## orthorhombic Ga<sub>2</sub>ZnY<sub>9</sub> in Cmmm
r2SCAN results
mean nearest-neighbour (NN) distance of gallium for a coordination number of 8: 3.083 Å